Computed values

Calculations on the second saddle point for aqueous scission of the Si-O bond in Si(CH3)(OH)2-OSiH3 by the OH⁻ anion (low-k SiCOH cluster model) (1 further explicit water, etchant at 1 mol/L, associative path; at this point: Si-O breaks) with B3LYP-D4/C-PCM yield a distance between the central Si and the leaving O of 2.223 Å and an unsigned wavenumber of the imaginary mode of 158 cm-1.
Calculations on the initial complex of SiH3OCH3 with BH3 on the gas-phase ligand-exchange pathway to SiH4 + BH2OCH3 (multiplicity = 1) with ωB97X-D3(BJ) yield a r_Si–O (bond cleaved in the reaction) of 1.70 Å, a Mayer bond order of the Si–O bond broken in the reaction of 0.89, a r_B–H (bond cleaved in the reaction) of 1.22 Å, a Mayer bond order of the B–H bond broken in the reaction of 0.91, a r(Si–H) for the bond made in the reaction of 2.54 Å and a Mayer bond index of the Si-H bond that the reaction creates of 0.06.
Calculations on the SiO2 model cluster Si(OSiH3)(OH)2-OSiH3 at the first transition state of its silicon–oxygen bond cleavage by H3PO4 in aqueous medium (6 further explicit waters, etchant at 1 mol/L, associative path; at this point: Si-O forms) with B3LYP-D4/C-PCM yield a distance between the central Si and the leaving O of 1.651 Å, an unsigned wavenumber of the imaginary mode of 109 cm-1, a Si-O distance (forming bond) of 2.296 Å and an angle θ between the incipient bond and the bond to the leaving group (LG) of 83 °.
Calculations on the first transition state in the aqueous cleavage of the Si-O bond of SiF3-OAl(OH)3⁻ (a cluster model of a silicate of Al) by water (helped by H3PO4) (3 further explicit waters, etchant at 1 mol/L, associative path; at this point: Si-O forms and H transfer) with B3LYP-D4/C-PCM yield a distance between the central Si and the leaving O of 1.572 Å, an unsigned wavenumber of the imaginary mode of 178 cm-1, a Si-O distance (forming bond) of 2.169 Å and an angle θ between the incipient bond and the bond to the leaving group (LG) of 86 °.
Calculations on the second transition state in the aqueous cleavage of the Si-O bond of Si(OH)3-OSi(NH2)3 (a cluster model of silicon oxynitride) by F⁻ (3 further explicit waters, etchant at 1 mol/L, associative path; at this point: Si-O breaks) with B3LYP-D4/C-PCM yield a distance between the central Si and the leaving O of 2.292 Å and an unsigned wavenumber of the imaginary mode of 169 cm-1.
With B3LYP-D4/C-PCM, we obtain for the first transition state in the aqueous cleavage of the Si-O bond of Si(CH3)2(OH)-OSiH3 (a cluster model of a low-k organosilicate) by HO2⁻ (keeping its O-O bond) (3 further explicit waters, etchant at 1 mol/L, associative path; at this point: Si-O forms) a distance between the central Si and the leaving O of 1.718 Å, an unsigned wavenumber of the imaginary mode of 72 cm-1, a Si-O distance (forming bond) of 2.305 Å and an angle θ between the incipient bond and the bond to the leaving group (LG) of 172 °.
Calculations on aqueous SiF-O at a corner of the prism Si6O9, on the edge between its two triangles, whose other corners bear H (before any attack on the bond shown by the dash) with B3LYP-D4/C-PCM yield a distance between the central Si and the leaving O of 1.616 Å.
Calculations on the intermediate in the aqueous cleavage of the Si-O bond of Si(OH)3-OC(O)CH3 (a cluster model of deposited SiO2) by acid hydrolysis with H3O⁺ (3 further explicit waters, etchant at 1 mol/L, associative path; at this point: adduct) with B3LYP-D4/C-PCM yield a distance between the central Si and the leaving O of 1.948 Å.
With B3LYP-D4/C-PCM, we obtain for the first transition state in the aqueous cleavage of the Si-O bond of Si(OSiH3)3-OSiH3 (a cluster model of SiO2) by two HF (3 further explicit waters, etchant at 1 mol/L, its parts already together, associative path; at this point: Si-F forms and H transfer) a distance between the central Si and the leaving O of 1.705 Å, an unsigned wavenumber of the imaginary mode of 164 cm-1, a Si-F distance (forming bond) of 2.119 Å and an angle θ between the incipient bond and the bond to the leaving group (LG) of 180 °.
Calculations on the transition state in the aqueous cleavage of the Si-O bond of Si(CH=CH2)(CH3)2-OSiH3 (a cluster model of a silylated oxide or low-k film) by HF with H3O⁺ (3 further explicit waters, etchant at 1 mol/L, its parts already together, direct path with no adduct; at this point: Si-F forms, Si-O breaks and 3 H transfers) with B3LYP-D4/C-PCM yield a distance between the central Si and the leaving O of 1.872 Å, an unsigned wavenumber of the imaginary mode of 252 cm-1, a Si-F distance (forming bond) of 2.206 Å and an angle θ between the incipient bond and the bond to the leaving group (LG) of 178 °.